DFT results

Ba₄BiTe₃ (space group Pm-3m, #221) was studied in r2SCAN+rVV10, where its interband ε2 (3 eV) equals 3.6 and its interband ε2 (5 eV) equals 7.2.